DFT results

* Al5AsSb4 (No. 44): r2SCAN hole conductivity effective mass (directional harmonic mean) 0.312 m_e
* Mg3Y3PdCuAl (No. 143), neutral native magnesium interstitial (Mg_i), 27-atom cell, chemical potentials of the pure elements: r2SCAN formation enthalpy 1.5 eV
* Pd3Au12In (P4/mmm), neutral Au interstitial, 32-atom cell, from the pure elements: PBEsol formation enthalpy 3.8 eV
* ZrHf2Se (Cmcm): PET-OMat-S (machine-learned potential) mean atomic volume 20 Å³ per atom
* K2Mn3S4 (No. 13), neutral sulfur-site vacancy (V_S) (site 2 of 2), 36-atom cell, chemical potentials of the pure elements: PBEsol (remark: not the ground state) formation enthalpy 3.1 eV
* NaP3O8 (No. 12): PBEsol mean atomic volume 11 Å³ per atom
* NaZr2TiF11 (No. 12), neutral fluorine-site vacancy (V_F) (site 2 of 5), 30-atom supercell: PBEsol+DMFT maximum long-time d-shell magnetic moment in the paramagnetic phase 1.963 μ_B, highest instantaneous on-site magnetic moment of the d electrons 2.038 μ_B
* At2Br (No. 5), 2D slab, 3-layer stack: HSE06+D3(BJ) computed VBM–CBM gap 1.6 eV
* thortveitite-type cobalt pyrophosphate: HSE03 computed max. energy gap near E_F 4.109 eV, computed energy gap between occupied and unoccupied states 4.109 eV, largest local spin magnetic moment μ_spin 2.725 μ_B
* V2CrMn (No. 225): MS-PBEl density of electronic states g(E) within roughly 0.4 eV on either side of the Fermi level 0.651 states/eV per atom
* TiSnS2Se2 (Imm2), (110) surface, 15.3 Å film: PBEsol E_surf 0.3 J/m²
* Ti3Mo3Ge2Si (P31m), neutral Ge vacancy, 27-atom cell: r2SCAN (remark: doubtful: the result may have an error that comes from the set-up or the analysis) mean outward relaxation of the nearest neighbours around the defect 0.016 Å